PBEsol+DMFT run on (100)-oriented WV surface [#65], 10.7 Å thick layer finished: largest long-lived d-shell local moment in the paramagnetic state = 1.512 Bohr magnetons, largest instantaneous d-shell magnetic moment = 2.381 Bohr magnetons, mass enhancement m*/m = 1.763
PBEsol+DMFT run on (001)-oriented Ni2Mo surface [#63], 4.2 Å thick layer finished: largest long-lived d-shell local moment in the paramagnetic state = 0.165 Bohr magnetons, largest instantaneous d-shell magnetic moment = 1.835 Bohr magnetons, mass enhancement m*/m = 1.425
PBEsol+DMFT run on KCrC4H4O10 [#12] finished: largest long-lived d-shell local moment in the paramagnetic state = 2.950 Bohr magnetons, largest instantaneous d-shell magnetic moment = 3.087 Bohr magnetons
PBEsol+DMFT run on FeKFCl2 [#123], substitutional Cs impurity at the K site, sublattice concentration 1/6 finished: largest long-lived d-shell local moment in the paramagnetic state = 3.880 Bohr magnetons, largest instantaneous d-shell magnetic moment = 3.895 Bohr magnetons
PBEsol+DMFT run on PdBiS [P213], Cl substituting for S, 1 in 8 finished: largest long-lived d-shell local moment in the paramagnetic state = 0.028 Bohr magnetons, largest instantaneous d-shell magnetic moment = 0.799 Bohr magnetons
PBEsol+DMFT run on AuNi4Tm [#216] finished: largest long-lived d-shell local moment in the paramagnetic state = 0.187 Bohr magnetons, largest instantaneous d-shell magnetic moment = 1.015 Bohr magnetons
PBEsol+DMFT run on NiPt2 [#139] finished: largest long-lived d-shell local moment in the paramagnetic state = 0.372 Bohr magnetons, largest instantaneous d-shell magnetic moment = 1.066 Bohr magnetons, mass enhancement m*/m = 1.455
PBEsol+DMFT run on Cu2TiSeTe2 [Cmc21] finished: largest long-lived d-shell local moment in the paramagnetic state = 0.107 Bohr magnetons, largest instantaneous d-shell magnetic moment = 1.578 Bohr magnetons, mass enhancement m*/m = 1.103
PBEsol+DMFT run on Co2LaSiP [#107], neutral Si vacancy, 25-atom supercell finished: largest long-lived d-shell local moment in the paramagnetic state = 0.338 Bohr magnetons, largest instantaneous d-shell magnetic moment = 1.424 Bohr magnetons
PBEsol+DMFT run on HfCrCN [#8], neutral C vacancy, 32-atom supercell finished: largest long-lived d-shell local moment in the paramagnetic state = 2.935 Bohr magnetons, largest instantaneous d-shell magnetic moment = 3.256 Bohr magnetons
PBEsol+DMFT run on Pt6CrSb [#123] finished: largest long-lived d-shell local moment in the paramagnetic state = 3.955 Bohr magnetons, largest instantaneous d-shell magnetic moment = 4.103 Bohr magnetons
PBEsol+DMFT run on Mn3Ga [Pm-3m] finished: largest long-lived d-shell local moment in the paramagnetic state = 1.858 Bohr magnetons, largest instantaneous d-shell magnetic moment = 2.603 Bohr magnetons
PBEsol+DMFT run on VRu, (110) film, about 8 Å thick finished: largest long-lived d-shell local moment in the paramagnetic state = 0.475 Bohr magnetons, largest instantaneous d-shell magnetic moment = 1.997 Bohr magnetons, mass enhancement m*/m = 1.343
PBEsol+DMFT run on Pt3NiCaO8 [#166] finished: largest long-lived d-shell local moment in the paramagnetic state = 1.899 Bohr magnetons, largest instantaneous d-shell magnetic moment = 1.927 Bohr magnetons
PBEsol+DMFT run on Mn2YSi [#160] finished: largest long-lived d-shell local moment in the paramagnetic state = 0.561 Bohr magnetons, largest instantaneous d-shell magnetic moment = 2.080 Bohr magnetons
PBEsol+DMFT run on Ni5Pd2 [#166] finished: largest long-lived d-shell local moment in the paramagnetic state = 0.474 Bohr magnetons, largest instantaneous d-shell magnetic moment = 1.054 Bohr magnetons